{"formula": "Ca2YFe6As6", "sg": "I4/mmm, No. 139", "case": "double counting: fixed, bands: pbesol, kelvin: 600", "xc": "PBEsol+DMFT at 600 K with a fixed double counting", "magnetic-ion PDOS normalized to the total DOS at the poorer DMFT gap edge (0 when the gap is absent or determined by a wide band) [%]": 0.00}
{"formula": "Zr4CoPd4Sn4", "sg": "P-43m, No. 215", "case": "double counting: fixed, bands: r2scan, kelvin: 600", "xc": "r2SCAN+DMFT at 600 K with a fixed double counting", "magnetic-ion PDOS normalized to the total DOS at the poorer DMFT gap edge (0 when the gap is absent or determined by a wide band) [%]": 0.00}